Computed values

Q: What does r²SCAN give for MgRhSi in No. 62?
A: The energy width of the hyperbolic regime is 0.00 eV, the metric chroma (C*) is 10, the color coordinate L* is 78, the colour coordinate a* is 2, the yellowness (b*) is 9 and the minimum principal-axis plasma energy ħω_p,min is 3.59 eV.

Q: What does r2SCAN+rVV10 give for Ba3Sn4F2 in No. 139?
A: The energy width of the hyperbolic regime is 2.26 eV, the metric chroma (C*) is 1, the color coordinate L* is 85, the colour coordinate a* is -1, the yellowness (b*) is 1 and the minimum principal-axis plasma energy ħω_p,min is 0.14 eV.

Q: What does r²SCAN give for ScSn in I41/amd?
A: The energy width of the hyperbolic regime is 0.00 eV, the metric chroma (C*) is 4, the color coordinate L* is 74, the colour coordinate a* is 0.00, the yellowness (b*) is 4 and the minimum principal-axis plasma energy ħω_p,min is 1.82 eV.

Q: What does r²SCAN give for Sc2GeSi2 in No. 59?
A: The energy width of the hyperbolic regime is 0.00 eV, the metric chroma (C*) is 1, the color coordinate L* is 77, the colour coordinate a* is 0.00, the yellowness (b*) is -1 and the minimum principal-axis plasma energy ħω_p,min is 2.69 eV.

Task: estimate the r2SCAN+rVV10 result for InTiS2 in No. 166.
Answer: energy width of the hyperbolic regime 0.12 eV, metric chroma (C*) 8, color coordinate L* 79, colour coordinate a* -1, yellowness (b*) 8 and minimum principal-axis plasma energy ħω_p,min 2.48 eV

Q: What does r2SCAN+rVV10 give for half-Heusler YPtBi?
A: The energy width of the hyperbolic regime is 0.00 eV, the metric chroma (C*) is 3, the color coordinate L* is 76, the colour coordinate a* is 0.00, the yellowness (b*) is -3 and the solar absorption efficiency of a flat surface is 54 %.

Task: estimate the r²SCAN result for BiNbS2 in No. 187.
Answer: energy width of the hyperbolic regime 0.62 eV, metric chroma (C*) 6, color coordinate L* 71, colour coordinate a* 5, yellowness (b*) -3 and minimum principal-axis plasma energy ħω_p,min 1.60 eV

Task: estimate the r²SCAN result for β-PbO2 in P42/mnm.
Answer: energy width of the hyperbolic regime 0.00 eV, metric chroma (C*) 1, color coordinate L* 51, colour coordinate a* 1, yellowness (b*) 1 and solar absorption efficiency of a flat surface 80 %

Task: estimate the r²SCAN result for Sn12As2P7 in No. 164.
Answer: energy width of the hyperbolic regime 0.00 eV, metric chroma (C*) 2, color coordinate L* 88, colour coordinate a* 1, yellowness (b*) -1 and minimum principal-axis plasma energy ħω_p,min 3.37 eV

Q: What does r²SCAN give for Li2NiSn2 in No. 141?
A: The energy width of the hyperbolic regime is 0.00 eV, the metric chroma (C*) is 6, the color coordinate L* is 70, the colour coordinate a* is -3, the yellowness (b*) is -5 and the minimum principal-axis plasma energy ħω_p,min is 4.72 eV.

Task: estimate the r²SCAN result for Ti2OsC in I4mm.
Answer: energy width of the hyperbolic regime 0.00 eV, metric chroma (C*) 4, color coordinate L* 79, colour coordinate a* 0.00, yellowness (b*) -4 and solar absorption efficiency of a flat surface 46 %

Task: estimate the r²SCAN result for B20 NiSi.
Answer: energy width of the hyperbolic regime 0.00 eV, metric chroma (C*) 3, color coordinate L* 79, colour coordinate a* 1, yellowness (b*) 3 and minimum principal-axis plasma energy ħω_p,min 2.93 eV

Task: estimate the r²SCAN result for Zr2NiP2 in No. 194.
Answer: energy width of the hyperbolic regime 0.00 eV, metric chroma (C*) 12, color coordinate L* 79, colour coordinate a* -7, yellowness (b*) 10 and minimum principal-axis plasma energy ħω_p,min 2.31 eV

Q: What does r²SCAN give for Pt2In3 in P-3m1?
A: The energy width of the hyperbolic regime is 0.00 eV, the metric chroma (C*) is 2, the color coordinate L* is 80, the colour coordinate a* is 1, the yellowness (b*) is 2 and the minimum principal-axis plasma energy ħω_p,min is 4.24 eV.

Task: estimate the r²SCAN result for SrSnP in No. 129.
Answer: energy width of the hyperbolic regime 0.59 eV, metric chroma (C*) 12, color coordinate L* 70, colour coordinate a* -3, yellowness (b*) 12 and minimum principal-axis plasma energy ħω_p,min 1.79 eV

Q: What does r²SCAN give for CaPd2Tl in No. 225?
A: The energy width of the hyperbolic regime is 0.00 eV, the metric chroma (C*) is 13, the color coordinate L* is 77, the colour coordinate a* is 8, the yellowness (b*) is 10 and the minimum principal-axis plasma energy ħω_p,min is 6.42 eV.